Computed values

Formula & Space group & Case & Method & Mean lattice constant a (of the host's cell) [Å] \\
\hline
InP & F-43m & ordered alloy with Mg on 1 of 8 In sites, neutral In7MgP8 cell of symmetry F-43m & PBEsol & 5.865 \\
W & #229 & ordered alloy with Au substituting for 1 of 16 W atoms, neutral W$_{15}$Au supercell, space group Pm-3m & PBEsol & 3.161 \\